Simulation summary

TaWMo2Co12 (P-6m2, #187), (0001) in-plane biaxial strain of +2%, no out-of-plane cell relaxation by DFT (PBEsol) => theoretical band gap 0.00 eV
C2N2S3 (Pnma, #62), pressure: 8 GPa by GW (G0W0 from PBEsol) => theoretical band gap 3.63 eV